Calculated properties

Task: estimate the GFN1-xTB (tight binding) result for AlP in P42/mnm (+3% uniaxial strain along [001]).
Answer: atomic volume 23 Å³ per atom